First-principles data

r2SCAN with HSE06 band edges predicts that Fe on La's site in hexagonal La2O3 (P-3m1) (in the growth that favours it most, with chemical potentials relative to the elements of -3.12 eV for Fe and -7.53 eV for La) (remark: not checked against measurements) has a formation energy at the VBM for charge state +3 of -1.57 eV, a formation energy at the VBM for charge state +2 of -0.70 eV, a formation energy at the VBM for charge state +1 of 0.28 eV, a formation energy at the VBM for charge state 0 of 1.26 eV, a formation energy at the VBM for charge state -1 of 4.59 eV and a formation energy at the VBM for charge state -2 of 8.82 eV.
HSE06//r2SCAN+rVV10 gives an otherwise bare anatase TiO2(001) slab carrying 10.9 adsorbed HF per nm² (1.28 nm² supercell) (remark: a rebuilt layer, which a real surface needn't reach; the starting surface has a lower form) a valence-band maximum (VBM) of the upper half-slab on the absolute vacuum scale of -9.40 eV and an E_CBM − E_vac for the slab's top half of -5.68 eV.
r2SCAN meta-GGA gives an O atom (bonded to 3 In; 2.82 Å from the defect) at an O vacancy holding one H (charge -1; as H on metal; the missing O was bonded to 2 In and 2 Zn; nearest metals Zn at 1.8 Å, In at 1.9 Å, In at 1.9 Å, Zn at 2.5 Å and Zn at 3.1 Å) in amorphous In-Ga-Zn oxide (In:Ga:Zn = 5:1:6) (remark: such values missed their lab check; a learned potential made the glass; the structure isn't a minimum in HSE06; metals trap two of the electrons, and in HSE06 such forms are almost never as stable as charge +1; the sign means little, as η is near 1) a NQCC C_Q for ¹⁷O of 3.22 MHz and an EFG asymmetry parameter η of 0.97.
LAK on r2SCAN geometries predicts that an In atom (bonded to 6 O and 1 H; to 6 O without the defect; 2.26 Å from the defect) at interstitial H (charge -1; as H on metal; nearest metals Ga at 1.6 Å, In at 2.3 Å, Zn at 2.7 Å, In at 2.8 Å and In at 3.3 Å) in amorphous In-Ga-Zn-O (In:Ga:Zn = 3:2:1) (remark: such values missed their lab check, which had only other elements; a learned potential made the glass; usually not the lowest form at this charge) has a ¹¹⁵In NMR quadrupolar coupling parameter C_Q of -196 MHz.